Calculated properties

r²SCAN+rVV10 with HSE06 band edges gives Pnma Cr3C(010) on F-43m SiC(110) (remark: this method failed a lab check: a barrier's change between two metals on one substrate) an electron barrier of 0.43 eV and a hole barrier of 1.80 eV.
r²SCAN+rVV10 with HSE06 band edges predicts that orthorhombic RbO (001) contacted by monoclinic Ta2Se3 (10-1) (remark: this method failed a lab check: a barrier's change between two metals on one substrate) has an electron barrier of 2.66 eV and a hole barrier of 0.84 eV.
r²SCAN+rVV10 with HSE06 band edges predicts that tetragonal BaSe3 (100) contacted by orthorhombic CuTe (001) (remark: this method failed a lab check: a barrier's change between two metals on one substrate) has an electron barrier of 0.84 eV and a hole barrier of 1.02 eV.
r²SCAN+rVV10 with HSE06 band edges predicts that t-ZrO2 (101) contacted by face-centered cubic Rh (111) (remark: this method failed a lab check: a barrier's change between two metals on one substrate) has an electron barrier of 2.32 eV and a hole barrier of 3.37 eV.
r²SCAN+rVV10 with HSE06 band edges gives a Rh (001) coating on MgSiN2 (100) an electron barrier of 3.34 eV.
r²SCAN+rVV10 with HSE06 band edges gives orthorhombic Sr2Sn (001) contacted by pyrite CuS2 (100) (remark: this method failed a lab check: a barrier's change between two metals on one substrate) an electron barrier of 0.56 eV and a hole barrier of -0.03 eV.
r²SCAN with HSE06 band edges predicts that CoPt3 on ZnO(000-1) (remark: this method failed its lab check) has an electron barrier of 0.45 eV and a hole barrier of 2.05 eV.
r²SCAN+rVV10 with HSE06 band edges predicts that tetragonal CdZnTe2 (100) [zincblende (110)] contacted by trigonal Ta2C (01-11) (remark: this method failed a lab check: a barrier's change between two metals on one substrate) has an electron barrier of 0.25 eV and a hole barrier of 1.28 eV.
r²SCAN with HSE06 band edges gives a SnP3/4H-SiC (0001) Schottky junction (remark: this method failed its lab check) an electron barrier of 0.61 eV and a hole barrier of 2.52 eV.
r²SCAN+rVV10 with HSE06 band edges gives a Rh (111) coating on Y2Si2O7 (111) an electron barrier of 2.84 eV.
r²SCAN with HSE06 band edges gives Zr on BP(110) (remark: this method failed a lab check: a barrier's change between two contacts on one III–V crystal; this method failed a lab check: a barrier's change between two nitrides or other such compounds on Si or Ge) an electron barrier of 1.05 eV and a hole barrier of 0.90 eV.
r²SCAN with HSE06 band edges predicts that a V3Rh/ZnO (10-10) Schottky junction (remark: this method failed its lab check) has an electron barrier of -0.01 eV and a hole barrier of 2.51 eV.
r²SCAN+rVV10 with HSE06 band edges predicts that an AgMg (110) coating on KCl (001) has an electron barrier of 2.15 eV.
r²SCAN with HSE06 band edges predicts that V2AlC on GaN(000-1) (remark: this method failed its lab check) has an electron barrier of -0.04 eV and a hole barrier of 3.20 eV.
r²SCAN with hybrid band edges predicts that the interface between amorphous Nb0.7Ba0.3O2.05 and Ge (remark: a learned potential made the glass; this method failed its lab check) has an electron barrier of 1.734 eV and a hole barrier of 3.314 eV.
r²SCAN with hybrid band edges predicts that the interface between amorphous Sr0.7Al0.3O0.84N0.21 and 4H-SiC (remark: a learned potential made the glass; this method failed a lab check: barrier for electrons) has an electron barrier of -0.643 eV.
r²SCAN+rVV10 with HSE06 band edges predicts that a Mo (110) coating on β-silicon nitride-type Si3N4 (10−10) has an electron barrier of 3.00 eV.
r²SCAN with HSE06 band edges gives NbCr2 on InAlP2(001) (remark: this method failed its lab check) an electron barrier of 0.88 eV and a hole barrier of 1.35 eV.
r²SCAN with hybrid band edges predicts that the interface between amorphous LuPrO3 and ML WS2 (remark: a learned potential made the glass; this method failed its lab check; 4f levels left out) has an electron barrier of 3.296 eV and a hole barrier of -0.086 eV.
r²SCAN+rVV10 with HSE06 band edges predicts that hexagonal ZnS (0001)A [4H polytype] contacted by face-centered cubic Al (111) (remark: this method failed a lab check: a barrier's change between two metals on one substrate) has an electron barrier of 1.51 eV and a hole barrier of 1.93 eV. In experiments on Al on ZnS, the Schottky barrier for electrons is 0.8 eV (300 K).
r²SCAN+rVV10 with HSE06 band edges gives chalcopyrite MgGeP2 (100) contacted by H-phase Ti2AlN (0001) (remark: this method failed a lab check: a barrier's change between two metals on one substrate) an electron barrier of 1.24 eV and a hole barrier of 0.84 eV.
r²SCAN+rVV10 with HSE06 band edges gives tetragonal AgLaOS (001) contacted by tetragonal TaO2 (110) (remark: this method failed a lab check: a barrier's change between two metals on one substrate) an electron barrier of 1.24 eV and a hole barrier of 1.16 eV.
r²SCAN with HSE06 band edges gives a Ni3Si/AlN (000-1) Schottky junction (remark: this method failed its lab check) an electron barrier of 2.10 eV and a hole barrier of 3.51 eV.
r²SCAN with HSE06 band edges predicts that a Pt/ZnS (110) Schottky junction (remark: this method failed a lab check: a barrier's change between two contacts on one III–V crystal; this method failed a lab check: a barrier's change between two nitrides or other such compounds on Si or Ge) has an electron barrier of 1.50 eV and a hole barrier of 1.86 eV. In experiments on Pt on ZnS, the Schottky barrier for electrons is 1.84 eV (300 K).